Simulation summary

| formula | case | functional | remark | E_def(surface) [eV] | ΔE_def of the adsorbate [eV] | interaction energy (E_int) of the distorted fragments, adsorbate and surface [eV] | non-local van der Waals contribution to the adsorption energy [eV] | ΔZPVE upon adsorption [eV] | highest normal-mode wavenumber of the adsorbate in the harmonic approximation [cm-1] |
|---|---|---|---|---|---|---|---|---|---|
| MeOH adsorbed on bare Nb(110) | coverage 0.81 per nm², intact | r2SCAN+rVV10 | at best metastable, as a reacted form is lower in r2SCAN+rVV10 | 0.09 | 0.05 | -1.19 | -0.23 | 0.03 | 3484 |
| NF3 adsorbed on a free monolayer of MoS2, with one top S in 16 missing | coverage 0.72 per nm², intact | r2SCAN+rVV10 | at best metastable, as a reacted form is lower in r2SCAN+rVV10 | 0.00 | 0.00 | -0.22 | -0.17 | 0.01 | 1039 |
| HBr adsorbed on graphite(0001) | coverage 0.77 per nm², intact | r2SCAN+rVV10 | - | 0.00 | 0.00 | -0.19 | -0.13 | 0.02 | 2545 |
| PH3 adsorbed on AlN(0001), with OH on three in four of the top Al atoms and H2O on the rest | coverage 1.00 per nm², intact | r2SCAN+rVV10 | the slab has an unscreened polarization field; the surface is metastable, as it has a lower form | 0.05 | 0.00 | -0.29 | -0.12 | 0.05 | 2431 |